AlSc2N3 (I4/mmm) was studied in r2SCAN (remark: doubtful: it includes the strain energy of another functional's geometry), where its enthalpy of formation equals -1.84 eV/atom. GaScO3 (R3c) (on the lattice of InGaO3) was studied in PBEsol, where its polycrystalline shear modulus in the Voigt-Reuss-Hill approximation equals 70.06 GPa, its VRH-averaged elastic modulus E equals 182.2 GPa, its second-order elastic constant C11 equals 283.5 GPa, its second-order elastic constant C12 equals 134.4 GPa and its second-order elastic constant C13 equals 83.40 GPa.